First-principles data

the study of adsorption in HSE06 (starting from r2SCAN's structures) run on ScRh3P [I4mm, no. 107], (112) slab (remark: on one of two sides that nearly tie) finished: energy of hydrogen adsorption with the Heyd–Scuseria–Ernzerhof (HSE06) functional = -0.879 eV